Computed values

The etch step (*Ge)2(*GeH)Ge(OH) + H2O(g) + NH3(g) → (*Ge)(*GeH)Ge(OH)2 + *GeH + NH3(g) (H2O breaking the Ge-Ge back bond, with NH3 as the proton's relay) on dimerized Ge(100)-(2×1) with one terminal Ge-H bond per dimer atom (lateral cell size: 1.28 nm²) was studied in HSE06-D3(BJ)//r²SCAN+rVV10 (remark: its k-points omit Γ, so the gap may be too wide), where its calculated gap of the thin slab with its surface states (before the step) equals 1.75 eV, its highest occupied level of the slab (before the step, relative to vacuum) equals -5.12 eV, its lowest unoccupied level of the slab (before the step, relative to vacuum) equals -3.37 eV, its calculated gap of the thin slab with its surface states (at the transition state) equals 1.67 eV, its calculated gap of the thin slab with its surface states (after the step, with any gaseous product gone) equals 1.77 eV and its highest occupied level of the slab (after the step, with any gaseous product gone, relative to vacuum) equals -5.29 eV.